{"formula": "amorphous indium-gallium oxide (1:2 In:Ga)", "case": "O atom (bonded to 1 In and 2 Ga at 1.83 to 2.12 Å), defect-free, melt-quenched sample 6", "xc": "HSE06 on r²SCAN geometries", "remark": "such values missed their lab check; a learned potential made the glass", "¹⁷O NMR quadrupolar coupling parameter C_Q [MHz]": 5.03}
{"formula": "amorphous indium-gallium oxide (1:5 In:Ga)", "case": "O atom (bonded to 1 In and 2 Ga; 2.92 Å from the defect) at interstitial H (charge -1; as H on metal; nearest metals Ga at 1.5 Å, Ga at 3.0 Å, Ga at 3.0 Å, Ga at 3.2 Å and Ga at 3.3 Å)", "xc": "HSE06 on r²SCAN geometries", "remark": "such values missed their lab check; a learned potential made the glass; usually not the lowest form at this charge", "¹⁷O NMR quadrupolar coupling parameter C_Q [MHz]": 4.76}